Computed values

| Crystal | System | Method | Remark | abs(E_vac(top face) − E_vac(bottom face)) [eV] |
|---|---|---|---|---|
| slab model of the antipolar orthorhombic Pbca Hf0.5Zr0.5O2 (100) surface (free-standing, 6 cation layers) | Miller indices referred to a 10.0 × 5.2 × 5.1 Å cell, alternating Hf and Zr planes, 1 HF adsorbed per 27 Å² cell on each surface | HSE06 on r2SCAN+rVV10 geometries | not checked against measurements; sensitive to the arrangement of H | 0.02 |